- HfTaSSe₃ (No. 6), 2D sheet, 1-layer-thick film: r2SCAN+D3(BJ) mean nearest-neighbor separation 2.547 angstrom, out-of-plane distance between the outermost atoms 3.233 angstrom, a 3.575 angstrom, lattice parameter b 6.217 angstrom
- (110) Zr₃Ga₅ surface (No. 63), 11.0 Å thin film: r2SCAN mean nearest-neighbor separation 2.657 angstrom, extent of the slab's atomic coordinates along the surface normal 10.97 angstrom, minimum distance between any two atoms 2.534 angstrom